- Cs3BiF6 (cesium bismuth fluoride) [P4_2/m]: DFT-r2SCAN density 4.17 g/cm³, energy above competing phases 45 meV/atom, cohesive energy 3.75 eV/atom